Computed values

PET-MAD-S 1.6+D3(BJ) (machine-learned potential) gives cubic KNbO3 a lowest zone-centre optic mode frequency (negative when imaginary) of -198.2 cm-1.
GFN1-xTB (tight binding) predicts that ZrTi4N5 [R-3m] has a lowest zone-centre optic mode frequency (negative when imaginary) of 98.08 cm-1.
DFT-PBEsol predicts that LiCuSb [P63mc] has a lowest zone-centre optic mode frequency (negative when imaginary) of 47.61 cm-1.
MACE-MPA-0+D3(BJ) (machine-learned potential) gives Ti2ZrS6 [P-3m1, No. 164] a lowest zone-centre optic mode frequency (negative when imaginary) of 22.43 cm-1.
PBE+D3(BJ) gives cubic Mg2Sn a lowest zone-centre optic mode frequency (negative when imaginary) of 198.3 cm-1.
DFT (LDA) predicts that a two-dimensional (2D) nanosheet of Ga2SeTe2 (in the unit cell of Sb2SeTe2) has a lowest zone-centre optic mode frequency (negative when imaginary) of -133.6 cm-1.
DFT-PBE predicts that In2Al2PSb3 [R3m, No. 160] has a lowest zone-centre optic mode frequency (negative when imaginary) of 29.07 cm-1.
EAM (force field) predicts that hcp Ag [P63/mmc, No. 194] (-0.75% (0001) biaxial strain) has a lowest zone-centre optic mode frequency (negative when imaginary) of 76.50 cm-1.
RPBE+D3 predicts that 4H-SiC [P63mc] has a lowest zone-centre optic mode frequency (negative when imaginary) of 191.5 cm-1.
SevenNet-0 (machine-learned potential) gives Cs2FCl [R-3m, No. 166] a lowest zone-centre optic mode frequency (negative when imaginary) of 39.99 cm-1.
MACE-MPA-0 (machine-learned potential) gives Li2Pb2Mg2O5 [P-3m1] a lowest zone-centre optic mode frequency (negative when imaginary) of 26.01 cm-1.
r2SCAN+rVV10 predicts that 2H-WSe2 [P63/mmc, No. 194] has a lowest zone-centre optic mode frequency (negative when imaginary) of 21.73 cm-1.
MACE-MPA-0 (machine-learned potential) gives Mg3Sb2P4 [P-43m, No. 215] (+2.4% (001) biaxial strain) a lowest zone-centre optic mode frequency (negative when imaginary) of 88.94 cm-1.
DFT-PBE predicts that Tl3Cl2Br [P-6m2] has a lowest zone-centre optic mode frequency (negative when imaginary) of 20.68 cm-1 and an average electronic part of the relative permittivity of 4.258.
DFT-PBEsol gives monoclinic Li2ZrO3 a lowest zone-centre optic mode frequency (negative when imaginary) of 106.3 cm-1, an average electronic part of the relative permittivity of 4.214 and a directionally averaged long-wavelength refractive index of 2.053.
MACE-MPA-0 (machine-learned potential) predicts that 4H-GeC [P63mc] has a lowest zone-centre optic mode frequency (negative when imaginary) of 108.5 cm-1.
PBE+D3 gives CaGaSiH [P3m1] (on the lattice of CaGaGeH) a lowest zone-centre optic mode frequency (negative when imaginary) of 138.0 cm-1.
PET-OMat-S (machine-learned potential) predicts that Ag2LiScCl6 [Fm-3m, No. 225] has a lowest zone-centre optic mode frequency (negative when imaginary) of -116.2 cm-1.
SevenNet-l3i5 (machine-learned potential) predicts that Al2O3 [R3m, No. 160] (+0.75% (0001) biaxial strain) has a lowest zone-centre optic mode frequency (negative when imaginary) of 213.3 cm-1.
GFN1-xTB (tight binding) gives Ga3AlN4 [P3m1, No. 156] (+3% (0001) biaxial strain) a lowest zone-centre optic mode frequency (negative when imaginary) of 71.08 cm-1.
PET-OMat-S+D3(BJ) (machine-learned potential) predicts that Sc2GaAlN4 [P4/mmm, No. 123] has a lowest zone-centre optic mode frequency (negative when imaginary) of 116.1 cm-1.
PET-MAD-S 1.6 (machine-learned potential) gives HfWO4 [P4/mmm, No. 123] a lowest zone-centre optic mode frequency (negative when imaginary) of -89.94 cm-1.
MACE-MPA-0+D3(BJ) (machine-learned potential) predicts that CdHg4S5 [I-4m2, No. 119] has a lowest zone-centre optic mode frequency (negative when imaginary) of 18.90 cm-1.
DFT-PBE gives Si2CGe [P-4m2, No. 115] a lowest zone-centre optic mode frequency (negative when imaginary) of 144.8 cm-1.